Calculated properties

According to DFT-r2SCAN, rhombohedral Sn2Nb3Hf3 (#155) has a magnetic moment of 0.00 μ_B/atom.
At the r2SCAN+rVV10 level, rhombohedral AlTeI (#166) shows a magnetic moment of 0.00 μ_B/atom.
At the DFT-r2SCAN level, tetragonal Ag2Y (#139) shows a magnetic moment of 0.00 μ_B/atom.
According to DFT-r2SCAN, rhombohedral GaTlO2 (#155) has a magnetic moment of 0.00 μ_B/atom.
At the DFT-r2SCAN level, Cs3YAs2O6 (P-3m1) shows a magnetic moment of 0.00 μ_B/atom.
At the DFT-r2SCAN level, orthorhombic Ag2Ca (#74) shows a magnetic moment of 0.00 μ_B/atom.
At the DFT-r2SCAN level, NaBiO3 (R3c) shows a magnetic moment of 0.00 μ_B/atom.
At the DFT-r2SCAN level, tetragonal NpGdO4 (#123) (remark: the magnetic order is undecided) shows a magnetic moment of 1.50 μ_B/atom.
According to DFT-r2SCAN, rhombohedral SnSrAs2O6 (#148) has a magnetic moment of 0.00 μ_B/atom.
According to r2SCAN+rVV10, tetragonal TiLuNaO4 (#113) has a magnetic moment of 0.00 μ_B/atom.
According to DFT-r2SCAN, rhombohedral Rh3Te8 (#148) has a magnetic moment of 0.00 μ_B/atom.
At the DFT-r2SCAN level, orthorhombic AuPd2Mg3 (#65) shows a magnetic moment of 0.00 μ_B/atom.